crystal, system, functional, remark, "Ga 1s binding energy shift without final-state effects, relative to the Ga average in the defect-free film [eV]", change in the atom's initial-state Ga 1s binding energy on introducing the defect [eV]
amorphous InGaZnO4 of low density (4.75 g/cm³), "Ga atom (bonded to 4 O; 3.97 Å from the defect) at an O vacancy (charge 0; the missing O was bonded to 2 Ga and 1 Zn; nearest metals Ga at 2.1 Å, Ga at 2.4 Å, Zn at 2.6 Å, In at 3.6 Å and In at 3.6 Å)", r²SCAN, not checked against measurements; a learned potential made the glass; with the core hole its sign may differ, 0.21, 0.05